DFT results

We ran r2SCAN meta-GGA on a (110) film of Sc4RhGa3 (about 9 Å thick, with In for the outermost Ga) and found that its DOS within ~0.2 eV of EF is 0.710 states/eV per atom.
We ran r2SCAN meta-GGA on the (100) surface of TiPt7 (I4/mmm) (5.8 Å film) and found that its DOS within ~0.2 eV of EF is 0.988 states/eV per atom.
We ran r2SCAN meta-GGA on the (100) surface of CaMgAg5 (I-4m2) (10.6 Å film) (remark: doubtful) and found that its DOS within ~0.2 eV of EF is 0.369 states/eV per atom.
We ran SOGGA on an InSr4Zn(110) slab (P4/mmm, #123) (8.4 Å thick) and found that its DOS within ~0.2 eV of EF is 0.904 states/eV per atom.